Calculated properties

Within r2SCANh, tetragonal LLTO (Ti2LaLiO6) is found to have a calculated smallest direct gap of 3.455 eV. GeSi2O6 [C2, No. 5] ((001) biaxial strain, ε∥ = -4.5%, ε⊥ = 0) was studied in HSE06@PBE, where its calculated band gap equals 6.8 eV. Within PBEsol, MoCrO6 [P4mm, No. 99] (remark: doubtful: it relaxed to a cell whose proportions differ from the given one's by over 8%) is found to have a formation energy of -1.8 eV/atom. AuGaTe2 [P3m1] was studied in RPBE (remark: doubtful), where its mean Fermi velocity equals 3.439 10⁵ m/s. Co12MoNb3 [P4/mmm, No. 123] was studied in PBE, where its volume equals 12 Å³/atom. zinc hexafluorostannate [Pm, No. 6] was studied in PBE+D3(BJ) (remark: doubtful), where its hole mass (harmonic mean over directions) equals 7.827 m_e. Within LDA, CdMgSe2 [I-42d, No. 122] is found to have a volume of 27 Å³/atom. Within SevenNet-l3i5 (machine-learned potential), NiPtFe2 [Pmmm, No. 47] (remark: doubtful: it relaxed to a cell whose proportions differ from the given one's by over 8%) is found to have a bulk modulus of 169 GPa.